* N diffusion along the Σ5 (310)[001] symmetric tilt grain boundary in fcc Ir: RPBE (remark: the same calculation in r2SCAN missed its lab check) E_seg relative to the most stable bulk Ir site (negative = bound) -1.42 eV
* TiN(111):O (full layer at next-N sites) with H on 1 in 3 O, band of the bend of OH bonded to three Ti (mixed with the symmetric Ti-O stretch of O bonded to three Ti; the higher in wavenumber of 2 such; 3 modes per cell), 0.9 nm² cell: rev-vdW-DF2 (remark: not checked against measurements; an idealized termination) infrared intensity per cell for polarization perpendicular to the surface 0.0 km/mol
* gas-phase reaction WCl5(NMe2) → WCl5 + NMe2: a collision-limit estimate on ωB97M(2)//PBE0-D3(BJ) (remark: not checked against measurements; spin-orbit coupling is treated only roughly) log10 of the upper-bound first-order rate constant (s⁻¹) in the high-pressure limit at 300 °C -0.7, log10 of the upper-bound first-order rate constant (s⁻¹) in the high-pressure limit at 400 °C 2.3
* an O vacancy near the interface of amorphous Al2O3 on SnO(001), 2.6 Å into the amorphous Al2O3 from interface 2, at a site bonded to 3 Al, Fermi level at the VBM of SnO, against O2 molecules: r2SCAN+rVV10 (remark: one site in one model; not checked against measurements) defect formation energy in charge state +1 6.73 eV, defect formation energy in charge state 0 6.37 eV
* gallium monoarsenide, pair made of Si replacing Ga and O replacing As (SiGa–OAs), charge 0, Cs symmetry, atom: the defect's O, with 1 Si and 1 Ga as neighbours: r2SCAN maximum eigenvalue of the atom's 3×3 on-site Hessian block (all other atoms frozen) 32.0 eV/Å², on-site force constant along the intermediate principal axis (all other atoms fixed) 4.13 eV/Å², smallest eigenvalue of the on-site force-constant matrix with all other atoms held fixed 2.62 eV/Å²
* H at an interstitial site in amorphous Al-Sn-Zn oxide (Al:Sn:Zn = 1:2:4 at. ratio), Fermi level at the conduction band minimum, against ½H2: DD-PBE0 (remark: a learned potential made the glass; not checked against measurements; some of its traps are shallow in r2SCAN, and may ionise in a larger cell) standard deviation of the formation energy over sites, charge state -1 0.42 eV
* SiMe4 adsorbed on bare bixbyite In2O3(111), coverage 0.56 per nm², intact: r2SCAN+rVV10 shortest nonbonded C···In distance between adsorbate C and surface In 3.11 angstrom, largest Δr(Si–C) upon adsorption 0.011 angstrom
* N substituting for O, with H added, near the a-SiO2/a-InGaZnO4 interface, 1.3 Å into the amorphous SiO2 from interface 1: HSE06 (remark: one site in one model; the passivant doesn't stay bonded at the defect; not checked against measurements) binding energy (positive if bound) relative to interstitial H 4.1 Å into the amorphous SiO2, Fermi level at the VBM of amorphous InGaZnO4 -0.10 eV
* boron monoarsenide in F-43m, no. 216, oxygen on the arsenic sublattice at the As-core 90° Shockley partial dislocation, Burgers vector 1/6⟨112⟩, line along ⟨110⟩, glide plane (111), core structure: glide set, with the double-period reconstruction, one defect per 13.5 Å of line: r2SCAN distance between O and its closest neighboring atom at the core, charge -1 1.42 angstrom, Löwdin atomic charge of O at the dislocation core (defect charge state -1) -0.43 e, distance of the lowest-energy site from the dislocation core centre, charge state -1 1.2 angstrom, percentage excess in Voronoi volume, in the pristine core, at its preferred site in charge state -1 10.3 %
* Pb-alloyed SrTiO3 perovskite with 1 Pb on the Sr sublattice per 8 formula units, stress-free: PBEsol (remark: not checked against measurements) formation energy relative to 0.875 perovskite SrTiO3 + 0.125 perovskite PbTiO3 7.2 meV per formula unit
* aqueous Ge-O scission with HF2⁻ as the etching species (Ge(OH)F2-OGe(OH)3 cluster for GeO2), 3 further explicit waters, etchant at 1 mol/L, associative path: PBE0-D3(BJ)/SMD//B3LYP-D4 (remark: this method missed its lab check; no saddle was found, so a constrained structure stands in for it) Gibbs free energy of the first transition state (Ge-O bond formation) relative to the separated reactants at 25 °C 6.1 kJ/mol
* gaseous CoF2Cl, name: chlorodifluorocobalt: binary-encounter-Bethe (BEB) theory on G0W0 levels//ωB97X-D3(BJ) (remark: not checked against measurements) total electron-impact ionization cross section at 200 eV 7.55 Å², total electron-impact ionization cross section at 500 eV 5.01 Å², total electron-impact ionization cross section at 1000 eV 3.21 Å²
* carborundum in P63mc, no. 186, Al_Si at the Si core of the Frank partial bounding an intrinsic stacking fault, 4H polytype, Burgers vector 1/4[0001], line along ⟨11-20⟩, fault plane (0001), lowest core structure found, one defect per 12.3 Å of line: r2SCAN distance between aluminum and its closest atom in the bulk, charge -1 1.97 angstrom, Löwdin partial charge of Al in the bulk for the -1 charge state 0.83 e
* amorphous In-Ga oxide (In:Ga = 3:1), O atom (bonded to 3 In and 1 Ga; 2.67 Å from the defect) at an O vacancy with one H 3.6 Å away (charge -1; as H on metal; the missing O was bonded to 3 In and 1 Ga; the metals nearest to the vacant site are Ga at 1.3 Å, In at 1.7 Å, In at 2.6 Å, In at 2.6 Å and In at 3.7 Å): HSE06 on r2SCAN geometries (remark: such values missed their lab check; a learned potential made the glass; metals trap two of the electrons, and in HSE06 such forms are almost never as stable as charge +1) C_Q (e²qQ/h) of ¹⁷O 3.45 MHz
* amorphous In-Zn oxide (In:Zn = 5:1), In atom (with a share of the trapped electrons; neighbours O at 2.09, 2.12, 2.18 and 2.25 Å; nearest metal In at 2.94 Å; 1.93 Å from the defect) at an O vacancy with one H 2.8 Å away (charge -1; as H on metal; the missing O was bonded to 3 In; the metals nearest to the vacant site are In at 1.5 Å, In at 1.9 Å, In at 2.3 Å, In at 2.8 Å and In at 3.4 Å): HSE06 on r2SCAN geometries (remark: such values missed their lab check, which had only other elements; a learned potential made the glass; metals trap two of the electrons, and in HSE06 such forms are almost never as stable as charge +1; the sign means little, as η is near 1) ¹¹⁵In quadrupolar coupling constant C_Q -187 MHz, quadrupolar asymmetry 0.95
* Mg-doped tetragonal (P42/nmc) Hf0.75Zr0.25O2 with Mg on 6.25% of cation sites and compensating vacancies on 3.12% of O sites, stress-free, one quasi-random Hf23Zr7Mg2O62 cell: r2SCAN (remark: not checked against measurements; the tetragonal cell is distorted, and is tetragonal only on average) orientationally averaged ε_∞ 4.65
* amorphous InGaZnO4 (cooled at 3 K/ps), Ga atom (neighbours O at 1.81, 1.84, 1.85 and 1.91 Å; nearest metal In at 3.10 Å; 2.43 Å from the defect) at interstitial H (charge +1; as a hydroxyl; nearest metals Ga at 2.4 Å, Zn at 2.5 Å, In at 2.9 Å, Zn at 3.0 Å and Ga at 3.3 Å): r2SCAN ΔSCF (remark: not checked against measurements; a learned potential made the glass; without the cell's charged background, about 0.2 eV higher per unit of positive charge) ΔBE(Ga 2p) relative to the Ga mean in the defect-free film 0.49 eV
* wurtzite AlN in P63mc, interstitial N, net spin 0 μB at charge +3 and 1 μB at charge +2: r2SCAN (remark: the carrier changes its orbital on the way; one charge would lose its carrier to a band; one vibration describes it poorly; from an extrapolated curve; such barriers missed their lab check, and real ones can be far lower) classical hole capture barrier at charge +2 from the configuration coordinate diagram 0.94 eV
* amorphous SnO2 network, reaction Sn-O + NH3 → Sn-NH2 + H-O of one molecule with one Sn-O bond, lowest found in a search over such bonds: PBE0-D3(BJ) on r2SCAN+rVV10 geometries (remark: the same calculation in r2SCAN+rVV10 missed its lab check on reaction energies; a learned potential made the glass; the search is unsure in glasses with a metal) reaction energy ΔE referenced to the isolated molecule and the bare glass, negative if favorable -1.02 eV
* a single Y adatom on Zn(0001): RPBE (remark: the same calculation in r2SCAN+rVV10 missed its lab check on barriers) ΔE_hop, easy direction 0.607 eV
* bare Mo(110), one impact of a neutral 25 eV Kr atom, incident along the normal, aimed at a point 0.1 Å from the highest Mo atom, on a line that passes 0.10 Å from Mo at the top and 1.47 Å from Mo 2.1 Å below the top, slab at 0 K: r2SCAN molecular dynamics (remark: one trajectory, not a mean) final translational energy E_f of scattered Kr 1.37 eV, Kr energy retention on reflection 5.5 %, off-normal exit angle of the reflected Kr projectile 16 °, total scattering angle of reflected Kr with respect to the incident beam direction 164 °
* amorphous InZnO_x (In/Zn = 1/1), O atom (neighbours Zn at 1.95 Å (which has 4 O), Zn at 1.95 Å (4 O), In at 2.08 Å (6 O), In at 2.53 Å (5 O); 2.95 Å from the defect) at an O vacancy holding one H (charge -1; as H on metal; the missing O was bonded to 1 In and 2 Zn; nearest metals Zn at 1.7 Å, Zn at 1.9 Å, In at 2.1 Å, Zn at 3.3 Å and Zn at 3.5 Å): r2SCAN ΔSCF (remark: not checked against measurements; a learned potential made the glass; it may ionize in a larger cell; metals trap two of the electrons, and in HSE06 such forms are almost never as stable as charge +1; without the cell's charged background, about 0.2 eV higher per unit of positive charge) ΔBE(O 1s) relative to the O mean in the defect-free film 0.01 eV
* amorphous Ga-Zn oxide (Ga:Zn = 5:1), O atom (bonded to 3 Ga; 2.60 Å from the defect) at an O vacancy (charge +2; the missing O was bonded to 3 Ga and 1 Zn; nearest metals Zn at 2.3 Å, Ga at 2.4 Å, Ga at 2.5 Å, Ga at 2.6 Å and Ga at 3.2 Å): r2SCAN (remark: not checked against measurements; a learned potential made the glass; includes a lasting rearrangement of the glass; without the cell's charged background, about 0.2 eV higher per unit of positive charge; with the core hole its sign may differ) O 1s XPS binding energy shift (initial-state approximation) referenced to the mean of all O sites in the defect-free film 0.67 eV, initial-state O 1s core-level binding energy shift relative to the same atom in the defect-free structure 0.18 eV
* β-ZrF4(100), ligand transfer F* + SiHCl(CH3)2 → H* + SiFCl(CH3)2, which hands H to a top Zr atom (originally bonded to 6 F), 1.54 nm² cell: r2SCAN+rVV10 transition-state Bader charge of the reacting Zr atom 2.80 e, transition-state Bader charge of the reacting F atom -0.81 e, transition-state Bader charge of the reacting Si atom 2.96 e, transition-state Bader charge of the reacting H atom -0.59 e